elementary step *BH → *B + *H on Ni(111); rev-vdW-DF2; B-H bond length in the transition state (breaking bond): 1.38 angstrom; magnitude of the TS imaginary frequency with the slab atoms held fixed: 196 cm-1; q_ads(TS), net Bader charge: -0.03 e; ZPE difference between transition state and initial state: -0.11 eV